Computed values

Formula & Symmetry & experimental value & Theory & Result \\
\hline
CaGa2O4 & Fd-3m & - & r2SCAN & crystal density 4.93 g/cm3; energy relative to the most stable decomposition products 93 meV per atom; crystal binding energy relative to isolated atoms 5.10 eV per atom \\
monoclinic AgMo$_{2}$P$_{3}$O$_{12}$ & #5 & - & r2SCAN+U & crystal density 3.97 g/cm3; energy relative to the most stable decomposition products 1 meV per atom \\
TcB3O8 & P2_1, #4 & - & r2SCAN+rVV10 & crystal density 2.86 g/cm3; energy relative to the most stable decomposition products 48 meV per atom; crystal binding energy relative to isolated atoms 6.12 eV per atom \\
Ba7Rh2Bi & Cmc21 & - & r2SCAN+rVV10 & crystal density 5.57 g/cm3; energy relative to the most stable decomposition products 65 meV per atom; crystal binding energy relative to isolated atoms 3.37 eV per atom; density of states at the Fermi level 0.71 per eV per atom \\
PbPr6O4(PO4)4 & P-1, #2 & - & HSE06 & crystal density 5.72 g/cm3; energy relative to the most stable decomposition products 34 meV per atom \\
tetragonal In$_{3}$Sc$_{5}$Sr$_{2}$O$_{2}$ & #139 & - & r2SCAN & crystal density 4.80 g/cm3; crystal binding energy relative to isolated atoms 4.48 eV per atom; density of states at the Fermi level 0.088 per eV per atom \\
full-Heusler TiFe$_{2}$Si & - & - & r2SCAN & crystal density 6.93 g/cm3; energy relative to the most stable decomposition products -37 meV per atom; crystal binding energy relative to isolated atoms 5.20 eV per atom \\
tetragonal Lu$_{2}$VO$_{8}$As & #119 & - & r2SCAN+rVV10 & crystal density 6.66 g/cm3; crystal binding energy relative to isolated atoms 6.29 eV per atom \\
orthorhombic OsMoB$_{2}$ & #44 & - & PBEsol & crystal density 12.11 g/cm3; energy relative to the most stable decomposition products 161 meV per atom; density of states at the Fermi level 0.35 per eV per atom \\
barium nickel oxide (BaNiO2) & Cmcm, #63 & - & r2SCAN+rVV10 & crystal density 6.04 g/cm3; energy relative to the most stable decomposition products 103 meV per atom; crystal binding energy relative to isolated atoms 5.22 eV per atom \\
orthorhombic Sc$_{2}$B$_{3}$C & #51 & - & r2SCAN & crystal density 3.93 g/cm3; energy relative to the most stable decomposition products -26 meV per atom; crystal binding energy relative to isolated atoms 6.53 eV per atom; density of states at the Fermi level 0.22 per eV per atom \\
tetragonal SnMg$_{3}$Li$_{2}$P$_{4}$ & #121 & - & r2SCAN & crystal density 2.60 g/cm3; energy relative to the most stable decomposition products 24 meV per atom; crystal binding energy relative to isolated atoms 3.19 eV per atom \\
rhombohedral Zr$_{2}$LuTlO$_{6}$ & #148 & - & r2SCAN & crystal density 5.87 g/cm3; energy relative to the most stable decomposition products 161 meV per atom; crystal binding energy relative to isolated atoms 6.64 eV per atom \\
NaHg2InS4 & I-42m & - & r2SCAN & crystal density 5.27 g/cm3; energy relative to the most stable decomposition products 47 meV per atom; crystal binding energy relative to isolated atoms 2.64 eV per atom \\
monoclinic Be$_{2}$La$_{2}$O$_{5}$ & #15 & density 6.061 g/cm³ (monoclinic, single crystal, X-ray density, X-ray diffraction) & r2SCAN & crystal density 6.06 g/cm3; energy relative to the most stable decomposition products 11 meV per atom; crystal binding energy relative to isolated atoms 6.64 eV per atom \\
cubic Sr$_{4}$LiB$_{3}$N$_{6}$ & #229 & density 3.797 g/cm³ (cubic, X-ray density) & PBEsol & crystal density 3.91 g/cm3; energy relative to the most stable decomposition products -37 meV per atom \\
PbPtI6 & P-31c & - & r2SCAN+rVV10 & crystal density 6.04 g/cm3; energy relative to the most stable decomposition products 36 meV per atom; crystal binding energy relative to isolated atoms 2.59 eV per atom \\
LiReO4 & I41cd & LiReO4 (P-1): density 4.81 g/cm³ & r2SCAN & crystal density 4.85 g/cm3; energy relative to the most stable decomposition products -155 meV per atom; crystal binding energy relative to isolated atoms 5.41 eV per atom \\
CaYSc4O8 & Pmn21 & - & r2SCAN & crystal density 4.42 g/cm3; energy relative to the most stable decomposition products 32 meV per atom; crystal binding energy relative to isolated atoms 6.87 eV per atom; density of states at the Fermi level 0.14 per eV per atom \\
orthorhombic MoTa$_{2}$BAs & #63 & - & r2SCAN+rVV10 & crystal density 12.36 g/cm3; energy relative to the most stable decomposition products 227 meV per atom; crystal binding energy relative to isolated atoms 6.79 eV per atom; density of states at the Fermi level 0.56 per eV per atom \\
hexagonal Co$_{3}$CsS$_{4}$ & #191 & - & r2SCAN & crystal density 3.86 g/cm3; energy relative to the most stable decomposition products 67 meV per atom; crystal binding energy relative to isolated atoms 3.99 eV per atom \\
triclinic Zr$_{4}$HfSc$_{7}$Ba$_{4}$SbS$_{23}$ & #1 & - & r2SCAN+rVV10 & crystal density 3.52 g/cm3; crystal binding energy relative to isolated atoms 5.66 eV per atom \\
tetragonal Li$_{2}$KSbTe$_{4}$ & #121 & - & r2SCAN+rVV10 & crystal density 4.23 g/cm3; energy relative to the most stable decomposition products 67 meV per atom; crystal binding energy relative to isolated atoms 2.81 eV per atom \\
hexagonal Zr$_{4}$Hf$_{5}$N$_{10}$ & #194 & - & r2SCAN & crystal density 10.20 g/cm3; crystal binding energy relative to isolated atoms 7.19 eV per atom; density of states at the Fermi level 0.202 per eV per atom \\